Simulation summary

Be5(BF4)2F8 (space group P-4) was studied in r²SCAN, where its magnetic moment equals 0.00 μB/atom.

Ba3OsON4 (space group P63mc) was studied in HSE, where its calculated band gap equals 3.38 eV.

BaPdP₂ (space group Cmcm) was studied in r²SCAN, where its formation energy equals -0.94 eV/atom.

Rb₂Al₂Se₃S (space group P1̄) was studied in r2SCAN+rVV10, where its volume equals 30.0 Å³/atom.